Computed values

hydroxylated α-cristobalite SiO2(101) (4.9 OH/nm², single silanols), etch step (*O)3SiF + H2O(g) → (*O)2SiF(OH) + *OH (H2O breaking the Si-O back bond; biaxially strained by +4%), A_cell = 1.76 nm² / transition-state theory on r²SCAN+rVV10 (remark: this method missed its lab check on barriers; a higher saddle may lie on the way; the reference surface relaxed to a lower form) / decadic logarithm of the barrier-crossing frequency per vacant site in s⁻¹ from the gas at 1 Torr and 25 °C: -11.3 / decadic logarithm of the barrier-crossing frequency per vacant site in s⁻¹ from the gas at 1 Torr and 250 °C: -5.6 / decadic logarithm of the barrier-crossing frequency per vacant site in s⁻¹ from the gas at 1 Torr and 600 °C: -2.4 / decadic logarithm of the barrier-crossing rate constant in s⁻¹ from the adsorbed state at 25 °C: -11.1 / decadic logarithm of the barrier-crossing rate constant in s⁻¹ from the adsorbed state at 250 °C: -1.0 / decadic logarithm of the barrier-crossing rate constant in s⁻¹ from the adsorbed state at 600 °C: 4.3
H-passivated Ge(111), reaction GaCl3(g) + H* → GaCl2* + HCl(g) (exchange with a surface group; the two bonds swap partners) at a surface Ge atom, in-plane supercell area 1.25 nm² / transition-state theory on rev-vdW-DF2//r²SCAN+rVV10 (remark: not checked against measurements) / log10 of the number of barrier crossings per second per free site from the gas at 1 Torr, 300 °C: -2.3 / log10 of the number of barrier crossings per second per free site from the gas at 1 Torr, 400 °C: -1.6 / log10 of the number of barrier crossings per second per free site from the gas at 1 Torr, 500 °C: -1.0 / log k (base 10, s⁻¹) referenced to the adsorbed state, T = 300 °C: 3.5 / log k (base 10, s⁻¹) referenced to the adsorbed state, T = 400 °C: 4.9 / log k (base 10, s⁻¹) referenced to the adsorbed state, T = 500 °C: 6.0